DFT results

Formula, Space group, Method, Result
MnCrTiC, P4/mmm, DFT (r2SCAN), bulk elastic modulus 132 GPa
Lu2NiO4, P21/c, r2SCAN+U, largest atomic magnetic moment 1.69 Bohr magnetons; saturation magnetization 0.00 T; energy of the lowest non-ferromagnetic order relative to the ferromagnetic state -1 meV per magnetic atom